We ran rVV10 on MgZn2-type HfMn2 and found that its Hf spin magnetic moment ms is 0.09 μB and its Mn spin magnetic moment ms is 0.99 μB.

When C15 HfZn2 (space group Fd-3m) is calculated with BEEF-vdW, the Hf spin magnetic moment ms is 0.42 μB.

We ran MS2 on cubic Laves phase HfCo2 and found that its Hf spin magnetic moment ms is 0.08 μB and its Co spin magnetic moment ms is 0.96 μB.

We ran optB86b-vdW on B2 HfCo (space group Pm-3m) and found that its Hf spin magnetic moment ms is 0.00 μB and its Co spin magnetic moment ms is 0.00 μB.